Calculated properties

We ran r2SCAN on Ca2TiSiSe2O12 [C2] and found that its electron effective mass m* is 0.82 m_e. We ran SevenNet-0 (machine-learned potential) on BaSrSe2O8 [R-3, #148] and found that its Voigt–Reuss–Hill shear modulus is 15.48 GPa, its isotropic Young's modulus in the Voigt–Reuss–Hill (VRH) scheme is 40.91 GPa, its elastic tensor component C11 is 62.15 GPa, its elastic tensor component C12 is 35.37 GPa, its elastic tensor component C13 is 28.99 GPa and its elastic tensor component C33 is 42.85 GPa.